When Ba5Pt2Ga2O5 (barium platinum gallium oxide) (space group #139) is calculated with DFT (r2SCAN), the energy of formation is -2.15 eV/atom.
We ran hybrid DFT (HSE06) on LaInS2 (lanthanum indium sulfide) (space group #166) and found that its energy of formation is -1.57 eV/atom.
When Nb8Si11As5 (space group #38) is calculated with DFT (r2SCAN), the energy of formation is -0.55 eV/atom.
We ran DFT (r2SCAN) on SrRh3O6 (strontium rhodium oxide) (space group #12) and found that its energy of formation is -1.42 eV/atom.
We ran DFT (r2SCAN) on NiRu3Os6Cu6Zn2H2 (space group #156) and found that its energy of formation is 0.04 eV/atom.
When La32NTe23 (space group I-4) is calculated with r²SCAN+rVV10, the energy of formation is -1.51 eV/atom.
When RhIrP (space group F-43m) is calculated with DFT (r2SCAN), the energy of formation is -0.67 eV/atom.
We ran DFT (r2SCAN) on Cs5Cd4As2Te2Br3 (space group #123) and found that its energy of formation is -1.16 eV/atom.
We ran DFT (r2SCAN) on Ca4YSb3 (calcium yttrium antimonide) (space group #162) and found that its energy of formation is -1.11 eV/atom.
We ran r²SCAN+D4 on Ra2S (radium sulfide) (space group #164) and found that its energy of formation is -1.38 eV/atom.
When Hf3RhB5 (space group Cmcm) is calculated with DFT (r2SCAN), the energy of formation is -0.98 eV/atom.
When (NH4)6Tl3Mg8RuF27 (space group #1) is calculated with hybrid DFT (HSE06), the energy of formation is -1.98 eV/atom.